Calculations on Nb8Tl (Fmmm) with r2SCAN+D3(BJ) yield a density of states N(E) averaged over approximately E$_F$ ± 0.2 eV of 0.887 states/eV per atom.

Calculations on tetragonal CuO (#131) ([100] axis strained uniaxially by -1.6%) with TM yield a density of states N(E) averaged over approximately E$_F$ ± 0.2 eV of 0.567 states/eV per atom, a mean carrier speed at the Fermi energy of 2.932 10⁵ m/s, a strain energy of 1.776 meV per atom and a uniaxial stress (tension positive) of -2.494 GPa.

With LDA, we obtain for Laves phase CsBi2 (Fd-3m) (remark: doubtful) a density of states N(E) averaged over approximately E$_F$ ± 0.2 eV of 0.741 states/eV per atom.

With MS-B86bl, we obtain for orthorhombic V$_2$Rh$_3$ (#71) a density of states N(E) averaged over approximately E$_F$ ± 0.2 eV of 0.966 states/eV per atom.

With WC, we obtain for trigonal MgLaPd$_2$Ge$_2$ (#164) a density of states N(E) averaged over approximately E$_F$ ± 0.2 eV of 0.552 states/eV per atom.

Calculations on YScSi (I4/mmm) with GGA-PBEsol yield a density of states N(E) averaged over approximately E$_F$ ± 0.2 eV of 1.302 states/eV per atom, a shear modulus (VRH average) of 49.93 GPa, an isotropic Young's modulus in the Voigt–Reuss–Hill (VRH) scheme of 123.2 GPa, a C$_{11}$ of 120.8 GPa, a C$_{12}$ of 55.86 GPa and a C$_{13}$ of 39.37 GPa.

With r²SCAN, we obtain for tetragonal Y$_2$NiN$_2$ (#139) a density of states N(E) averaged over approximately E$_F$ ± 0.2 eV of 0.167 states/eV per atom and a (ρλ)_ab of 132.5 10⁻¹⁶ Ω m².

Calculations on trigonal NiSe$_2$ (#164) (under biaxial strain of +1.2% in the (0001) plane) with LDA yield a density of states N(E) averaged over approximately E$_F$ ± 0.2 eV of 0.485 states/eV per atom and a mean carrier speed at the Fermi energy of 5.021 10⁵ m/s.

Calculations on trigonal Ni$_2$Ga$_2$Al (#164) (under biaxial strain of +1% in the (0001) plane) with SOGGA yield a density of states N(E) averaged over approximately E$_F$ ± 0.2 eV of 0.278 states/eV per atom and an average of the two in-plane principal stresses (tension taken as positive) of 3.126 GPa.

With WC, we obtain for hexagonal Pt$_3$Ag (#187) a density of states N(E) averaged over approximately E$_F$ ± 0.2 eV of 1.158 states/eV per atom and a mean carrier speed at the Fermi energy of 4.056 10⁵ m/s.

With MS2, we obtain for ScCuGa2 (R-3m) a density of states N(E) averaged over approximately E$_F$ ± 0.2 eV of 0.382 states/eV per atom and a mean carrier speed at the Fermi energy of 6.590 10⁵ m/s.

With SOGGA, we obtain for orthorhombic CoCuAu$_8$ (#65) (remark: not the ground state; doubtful) a density of states N(E) averaged over approximately E$_F$ ± 0.2 eV of 0.704 states/eV per atom.

With r²SCAN, we obtain for orthorhombic LaYRu$_2$Co$_2$B$_4$ (#21) ([100] axis strained uniaxially by +1.5%) a density of states N(E) averaged over approximately E$_F$ ± 0.2 eV of 0.234 states/eV per atom, a strain energy of 2.877 meV per atom and a uniaxial stress (tension positive) of 4.457 GPa.

With HISS, we obtain for Ti2Cr (Cmcm) a density of states N(E) averaged over approximately E$_F$ ± 0.2 eV of 0.816 states/eV per atom.

Calculations on tetragonal Hf$_5$BN$_4$ (#87) with HSEsol yield a density of states N(E) averaged over approximately E$_F$ ± 0.2 eV of 0.209 states/eV per atom.

With r2SCAN+D3(BJ), we obtain for monoclinic Cu$_2$VTeS$_3$ (#8) (under biaxial strain of +1.5% in the (001) plane) a density of states N(E) averaged over approximately E$_F$ ± 0.2 eV of 0.534 states/eV per atom, a strain energy of 2.509 meV per atom and an average of the two in-plane principal stresses (tension taken as positive) of 1.294 GPa.

With LDA, we obtain for trigonal HfZrNbTe$_6$ (#156) a density of states N(E) averaged over approximately E$_F$ ± 0.2 eV of 0.498 states/eV per atom.

Calculations on monoclinic PdGa$_2$S$_4$ (#12) with rVV10+SOC yield a density of states N(E) averaged over approximately E$_F$ ± 0.2 eV of 0.460 states/eV per atom.

With r2SCAN-L, we obtain for B2 IrAl a density of states N(E) averaged over approximately E$_F$ ± 0.2 eV of 0.275 states/eV per atom and a mean carrier speed at the Fermi energy of 3.663 10⁵ m/s.

With HSE06, we obtain for cubic AgSn$_2$ (#225) (remark: doubtful) a density of states N(E) averaged over approximately E$_F$ ± 0.2 eV of 0.496 states/eV per atom and a mean carrier speed at the Fermi energy of 11.38 10⁵ m/s.

Calculations on tetragonal CaPtGaAl$_2$ (#107) with LDA yield a density of states N(E) averaged over approximately E$_F$ ± 0.2 eV of 0.406 states/eV per atom.

Calculations on orthorhombic Mg$_2$AlSi (#38) (keeping the Mg$_2$GaSi lattice) with HSE06 yield a density of states N(E) averaged over approximately E$_F$ ± 0.2 eV of 0.187 states/eV per atom and a mean carrier speed at the Fermi energy of 9.673 10⁵ m/s.

Calculations on tetragonal Hf$_2$ZrRh (#123) ([110] axis strained uniaxially by +1.6%) with optB88-vdW yield a density of states N(E) averaged over approximately E$_F$ ± 0.2 eV of 0.942 states/eV per atom, a mean carrier speed at the Fermi energy of 3.481 10⁵ m/s, a strain energy of 1.962 meV per atom and a uniaxial stress (tension positive) of 1.947 GPa.

With GGA-PBEsol, we obtain for hexagonal Zr$_3$IrNi$_2$Zn$_3$ (#189) (remark: doubtful: the average over energy may be far from the value at the Fermi level itself, and can even change the other way) a density of states N(E) averaged over approximately E$_F$ ± 0.2 eV of 0.710 states/eV per atom.

Calculations on hexagonal TiRhSn (#194) (keeping the TiRhGe lattice) with r2SCAN+D3(BJ) yield a density of states N(E) averaged over approximately E$_F$ ± 0.2 eV of 0.566 states/eV per atom.

With BLYP, we obtain for rhombohedral Sc$_2$InSe (#166) a density of states N(E) averaged over approximately E$_F$ ± 0.2 eV of 0.590 states/eV per atom and a mean carrier speed at the Fermi energy of 3.619 10⁵ m/s.

Calculations on CaCd2GeSi (I4mm) (on the lattice of CaAg2GeSi) with HSE06 yield a density of states N(E) averaged over approximately E$_F$ ± 0.2 eV of 0.245 states/eV per atom.

With WC, we obtain for trigonal NbWTiC$_3$ (#156) a density of states N(E) averaged over approximately E$_F$ ± 0.2 eV of 0.493 states/eV per atom.

Calculations on Hf2CuB2 (Cmmm) with TM yield a density of states N(E) averaged over approximately E$_F$ ± 0.2 eV of 0.376 states/eV per atom.

Calculations on Ta4C2PS (P-6m2) (on the lattice of V4C2PS) with SOGGA11 yield a density of states N(E) averaged over approximately E$_F$ ± 0.2 eV of 0.342 states/eV per atom.

With optB88-vdW, we obtain for orthorhombic CoB (#63) (applied [010]–[100] shear of +3.38%) a density of states N(E) averaged over approximately E$_F$ ± 0.2 eV of 0.371 states/eV per atom, a mean carrier speed at the Fermi energy of 3.068 10⁵ m/s, a strain energy of 4.045 meV per atom and a shear component of the stress tensor of 4.915 GPa.

Calculations on TaNbPdNi (P4mm) with HSE06 yield a density of states N(E) averaged over approximately E$_F$ ± 0.2 eV of 0.407 states/eV per atom and a mean carrier speed at the Fermi energy of 5.420 10⁵ m/s.